Computed values

We ran PBEsol on a neutral Zn-on-Si antisite in ZnSiN2 (R3m) (28-atom cell) and found that its largest displacement of a host atom is 0.234 angstrom.